Calculated properties

We ran DFT (r2SCAN) on TaVB4 (P6/mmm) (1 + 1 superlattice) and found that its V/N is 8.5 Å3/atom.

When cadmium mercury selenide (Cd2HgSe3) (No. 115) is calculated with DFT (r2SCAN), the volumetric mass density is 6.304 g/cm³, the nearest-neighbor distance averaged over all atoms is 2.659 Å, the a-axis lattice constant is 4.353 Å, the lattice constant c is 18.41 Å and the mean Se-site bond distance (CN = 4) is 2.663 Å.

When intermetallic MoWIrNi (No. 69) is calculated with r2SCAN+rVV10, the electronic DOS in a window of about ±0.4 eV centered on the Fermi energy is 0.676 states/eV per atom and the excess enthalpy over a mechanical mixture of Pmmm Mo2IrNi and Pmmm W2IrNi is -2.417 meV/atom.

When Cs2Al2As2S (No. 12) (at 4 GPa) is calculated with PET-OMat-S (machine-learned potential) (remark: without LO-TO splitting), the ω_max(Γ) is 442 cm^-1.

When 4Hb-TaS2 (-2.25% biaxial strain in the (11-20) plane) is calculated with r2SCAN+D3(BJ), the electronic DOS in a window of about ±0.4 eV centered on the Fermi energy is 0.495 states/eV per atom, the ΔE vs. the undeformed cell is 8.015 meV/atom and the average in-plane stress (tensile positive) is -3.110 GPa.

We ran DFT-LDA on Rb5TlC2O6F2 (No. 6) and found that its computed smallest direct gap is 3.608 eV.

We ran PET-OMat-S (machine-learned potential) on sodium barium arsenide (NaBaAs) (No. 216) and found that its isotropic aggregate VP is 3.218 km/s, its shear sound speed (polycrystalline) is 1.653 km/s and its Debye temperature from elastic constants is 167.6 K.

When ScBrI2 (P21/m) is calculated with DFT (PBEsol), the bulk elastic modulus is 9 GPa.

We ran SevenNet-l3i5 (machine-learned potential) on Sc3SiC (No. 221) and found that its Hill-averaged shear modulus GH is 62.10 GPa, its polycrystalline Young's modulus (Hill) is 157.5 GPa, its elastic constant C11 is 247.2 GPa, its elastic constant C12 is 45.93 GPa, its elastic constant C44 is 44.47 GPa and its ν (Hill average) is 0.268.

When intermetallic Ir5Pt3 (No. 123) is calculated with hybrid DFT (HSE06), the min. optical phonon freq. at Γ (imag. as negative) is 49.31 cm^-1.

We ran DFT (PBEsol) on intermetallic Sc3RuLiAg (No. 139) and found that its bulk elastic modulus is 79 GPa.

We ran DFT (PBEsol) on W3TiN4 (P3m1) and found that its electronic DOS in a window of about ±0.2 eV centered on the Fermi energy is 0.486 states/eV per atom.

We ran PET-OMAD-S (machine-learned potential) on Sr6Se3TeS2 (No. 12) and found that its V/N is 29.7 Å3/atom.

When ordered Mg0.25Hg0.375Zn0.375S (No. 156) is calculated with hybrid DFT (HSE06), the effective mass of electrons is 0.19 m0.

We ran optPBE-vdW on L10 NiFe (P4/mmm) (+1.5% uniaxial strain along [100]) and found that its min. optical phonon freq. at Γ (imag. as negative) is 194.7 cm^-1.

When TaGe (I41md) is calculated with PET-OMat-S (machine-learned potential), the min. optical phonon freq. at Γ (imag. as negative) is 90.33 cm^-1.